r²SCAN predicts that B1 Co1 W1 in #62 has a shear modulus G of 215 GPa and a modulus of elasticity of 536 GPa.
r2SCAN+rVV10 predicts that Rh1 Sr3 Zn3 in #12 has a shear modulus G of 14 GPa and a modulus of elasticity of 38 GPa.
r²SCAN predicts that MnCuAl2 in I4/mmm has a shear modulus G of 47 GPa and a modulus of elasticity of 124 GPa.
LDA gives Ir2 Si1 in #62 a shear modulus G of 124 GPa and a modulus of elasticity of 329 GPa.
r2SCAN+D4 gives Y4As3 in R-3m a shear modulus G of 36 GPa and a modulus of elasticity of 91 GPa.
r2SCAN+rVV10 gives As4 Se8 Si1 in #216 a shear modulus G of 8 GPa and a modulus of elasticity of 23 GPa.
r2SCAN+rVV10 gives zircon-type terbium arsenate a shear modulus G of 60 GPa and a modulus of elasticity of 158 GPa.
r2SCAN+rVV10 predicts that Zr4GeC2 in Cmcm has a shear modulus G of 102 GPa and a modulus of elasticity of 255 GPa.